DFT results

Calculations on gaseous InMe2I (name: iododimethylindium) with PBE0-D3(BJ)//ωB97X-D3(BJ) (remark: not checked against measurements) yield an IE_v of 8.72 eV, an adiabatic IP of 8.44 eV and an adiabatic electron affinity (AEA) of 0.97 eV. With r2SCAN-D4//ωB97X-D3(BJ), we obtain for gaseous GaCl2 (name: gallium dichloride) (remark: not checked against measurements) an IE_v of 9.42 eV, an adiabatic IP of 8.27 eV, a vertical electron affinity of 2.31 eV, an adiabatic electron affinity (AEA) of 2.94 eV and an anion vertical detachment energy of 3.50 eV.